Simulation summary

BaTiSb$_2$ (barium titanium antimonide) [Cmcm]
functional: HSE06 hybrid DFT
remark: doubtful: it includes the strain energy of another functional's geometry
energy of formation: -0.7 eV/atom

Ba$_5$Pt$_2$Sn intermetallic [I4/mcm]
functional: OFR2
remark: doubtful: it includes the strain energy of another functional's geometry
energy of formation: -0.7 eV/atom

TaPtS$_4$ (tantalum platinum sulfide) [P2/m]
functional: rev-vdW-DF2
energy of formation: -0.7 eV/atom

Y2Pt3PdAl2 [P3m1]
functional: HSE06 hybrid DFT
remark: doubtful: it includes the strain energy of another functional's geometry
energy of formation: -1.3 eV/atom

CsZrI$_3$ (cesium zirconium iodide) [P6$_3$/mmc]
functional: MACE-MPA-0 (machine-learned potential)
energy of formation: -1.2 eV/atom

Mg$_2$ZnHg$_9$S$_6$Te$_6$ [Cm]
functional: DFT-LDA
remark: doubtful: it includes the strain energy of another functional's geometry
energy of formation: -0.3 eV/atom

Pt$_2$Fe$_5$Pd intermetallic [Imm2]
functional: DFT (PBEsol)
energy of formation: 0.0 eV/atom

SrC$_2$ (strontium carbide) [P$\bar{1}$], input structure: variant 1 in space group P$\bar{1}$
functional: AM05
remark: doubtful: it includes the strain energy of another functional's geometry
energy of formation: 0.1 eV/atom
observed: SrC2 (tetragonal, I4/mmm): formation enthalpy = -84.5 kJ/mol (298 K)

Zn$_7$Al$_3$ intermetallic [C2/m]
functional: r2SCAN+SOC
remark: doubtful: it includes the strain energy of another functional's geometry
energy of formation: 0.0 eV/atom

Ta$_2$HfVC$_3$ (tantalum hafnium vanadium carbide) [Cm]
functional: PET-OMat-S (machine-learned potential)
energy of formation: -0.7 eV/atom

Au2CuAlTe4 [Aem2]
functional: DFT (PBEsol)
energy of formation: -0.1 eV/atom

SrNi2Sn2 [I4/mmm]
functional: DFT-LDA
remark: doubtful: it includes the strain energy of another functional's geometry
energy of formation: -0.4 eV/atom